First-principles data

* K2BaSnTe4 [I-42m]: r2SCAN meta-GGA volumetric mass density 4.59 g/cc, formation energy with respect to competing phases 5 meV per atom, E$_{coh}$ 3.17 eV/atom [experiment: K2BaSnTe4 (cubic): density = 4.745 g/cm³ (single crystal, calculated from X-ray cell)]
* lead zirconate (PbZrO$_3$) [Amm2]: r2SCAN meta-GGA volumetric mass density 7.84 g/cc, formation energy with respect to competing phases 41 meV per atom, E$_{coh}$ 6.11 eV/atom [experiment: PbZrO3 (Pbam): density = 8.3 g/cm³]
* Ba$_4$N$_2$Cl$_5$ [Immm]: vdW-DF3-opt2 volumetric mass density 3.98 g/cc, formation energy with respect to competing phases 68 meV per atom
* La$_4$O$_4$SeS$_2$ [Amm2]: r2SCAN meta-GGA volumetric mass density 5.60 g/cc, formation energy with respect to competing phases 2 meV per atom, E$_{coh}$ 6.37 eV/atom
* Rb$_2$CuSb [Cmcm]: r²SCAN+rVV10 volumetric mass density 4.20 g/cc, formation energy with respect to competing phases 37 meV per atom, E$_{coh}$ 2.52 eV/atom
* CaPbTe2 [R-3m]: r²SCAN+rVV10 volumetric mass density 6.26 g/cc, formation energy with respect to competing phases 25 meV per atom, E$_{coh}$ 3.76 eV/atom
* Y$_3$InSe$_6$ [R3]: r2SCAN meta-GGA volumetric mass density 5.05 g/cc, formation energy with respect to competing phases 61 meV per atom, E$_{coh}$ 4.75 eV/atom
* Gd$_2$Co$_2$Zn [Immm]: r2SCAN meta-GGA volumetric mass density 8.82 g/cc, formation energy with respect to competing phases 57 meV per atom, E$_{coh}$ 3.93 eV/atom, density of states at the Fermi energy 0.75 per eV per atom
* Ca$_3$UN$_4$ [I4/mmm]: r2SCAN meta-GGA volumetric mass density 5.84 g/cc, formation energy with respect to competing phases 12 meV per atom, E$_{coh}$ 5.36 eV/atom
* CuMn$_2$O$_5$ [C2/c]: r²SCAN+U volumetric mass density 5.44 g/cc, formation energy with respect to competing phases 82 meV per atom
* Mg$_3$ZnSe$_4$ [P$\bar{4}$3m]: r2SCAN meta-GGA volumetric mass density 3.71 g/cc, formation energy with respect to competing phases 16 meV per atom, E$_{coh}$ 3.39 eV/atom
* chromium sulfide chloride (CrSCl) [Pmmn]: r²SCAN+rVV10 volumetric mass density 3.32 g/cc, formation energy with respect to competing phases 0 meV per atom, E$_{coh}$ 4.01 eV/atom
* GaAl$_2$P$_3$ [P3m1]: r2SCAN meta-GGA volumetric mass density 2.93 g/cc, formation energy with respect to competing phases 2 meV per atom, E$_{coh}$ 4.04 eV/atom
* SrPt3As [P4mm]: r2SCAN meta-GGA volumetric mass density 12.83 g/cc, formation energy with respect to competing phases 27 meV per atom, E$_{coh}$ 5.12 eV/atom, density of states at the Fermi energy 0.62 per eV per atom
* NbSb$_2$AsO$_8$ [Pc], spin-paired calculation: r²SCAN+rVV10 volumetric mass density 6.08 g/cc, E$_{coh}$ 5.01 eV/atom
* CrMnB$_3$ [Cmcm]: r2SCAN meta-GGA volumetric mass density 5.75 g/cc, formation energy with respect to competing phases 79 meV per atom, E$_{coh}$ 5.38 eV/atom, density of states at the Fermi energy 0.45 per eV per atom